Crystal	Case	Functional	Remark	Result
amorphous Si3N4 slab terminated by NH2 (4.3 nm⁻²) and NH (4.3 nm⁻²)	surface N atom (bonded to 2 H and Si, and to Mo of the adsorbate; donating 2 H bonds to N; 0.7 Å below the adsorbate-free surface's top heavy atom) beside intact adsorbed Mo(NMe2)4, coverage 0.86 per nm²	HSE06 ΔSCF on r2SCAN+rVV10 geometries	its lab check passed, but had no case like this; one small patch, and a learned potential made the glass; the surface is metastable, as it has a lower form; partly dissociated, with a bond stretched by over 18%; a bond of the surface opens	N 1s core-level binding energy (CLBE, from the surface's pre-adsorption vacuum level, aligned to one measured peak) 402.72 eV; ΔBE(N 1s) vs. the substrate peak 1.65 eV
silanol-terminated SiO2 (α-cristobalite, (101) face) with 4.9 single ≡Si–OH sites per nm²	N atom (in C6H19BHfN3O2; bonded to 2 C and Hf; one of 3 alike) of the adsorbed product of the step B-O-H* + Hf(NMe2)4 → B-O-Hf(NMe2)3* + HNMe2 (earlier: BCl3 binds at O-H and loses Cl as HCl, then H2O replaces the grafted group's Cl with OH, releasing HCl (twice)), coverage 0.61 per nm²	HSE06 ΔSCF on r2SCAN+rVV10 geometries	its lab check passed, but had no case like this; the product may have lower forms	N 1s core-level binding energy (CLBE, from the surface's pre-adsorption vacuum level, aligned to one measured peak) 402.98 eV